When Sc4Pd2Ag (R-3m) is calculated with DFT-r2SCAN, the wavelength of the dip in reflectivity is 460 nm and the dip reflectance is 29 %.
We ran DFT-r2SCAN on Ca2Ni15Al2 (R-3m) and found that its ΔHf is -0.16 eV atom⁻¹.